formula, symmetry, system, functional, electron work function [eV]
(101)-oriented ordered Hf₀.₂Zr₀.₈C surface, I4/mmm, "outermost layer C, subsurface Hf", r2SCAN, 4.27
(0001)-oriented Ca₂LaAg₂Al₇ surface, R-3m, "outermost layer Ca, subsurface 3 Al", r2SCAN, 1.83
TeSe, I4/mmm, "(112) surface, ending in TeSe over TeSe", r2SCAN+rVV10, 4.93
(10-11)-oriented Pd₂₅Ge₉ surface, P-3, "outermost layer Pd (out of 3 Pd), subsurface Pd", r2SCAN, 4.63
(101)-oriented Zr₃Al₂ surface, P4₂/mnm, "outermost layer ZrAl, subsurface Zr", r2SCAN, 3.90
(100)-oriented LaIrSiN surface, P4/nmm, "outermost layer LaIrSiN, subsurface LaIrSiN", r2SCAN, 3.29
(100)-oriented FeB-type ZrGe surface, -, "outermost layer Ge, subsurface Zr", r2SCAN, 4.75
PrCuSn2, Cmcm, "(010) surface, ending in Sn over Pr", r2SCAN, 4.83
(001)-oriented TiW₄B₆ surface, Cmmm, "outermost layer TiW₂B₂, subsurface W₂B₄", r2SCAN, 4.64
(0001)-oriented VFeB surface, P-62m, "outermost layer Fe₃B₂, subsurface V₃B", r2SCAN, 4.10
(011)-oriented CaLaPtCu surface, Amm2, "outermost layer a half layer of La, subsurface Cu", r2SCAN, 2.73
(111)-oriented Ni₂HfGa surface, Fm-3m, "outermost layer a half layer of Ga, subsurface Ni", r2SCAN, 4.87
(001)-oriented Sc₅GeSe₅ surface, C2/m, "outermost layer a half layer of Se, subsurface ScSe", r2SCAN, 4.31
(0001)-oriented La₂Al₂I surface, P6₃/mmc, "outermost layer La, subsurface Al", r2SCAN+rVV10, 3.11
GeAsTe2, Pmmm, "(101) surface, ending in 2 Te over GeAs", r2SCAN+rVV10, 4.67
(10-11)-oriented Ni₆ZnAl₈ surface, R-3, "outermost layer Zn, subsurface Ni", r2SCAN, 4.25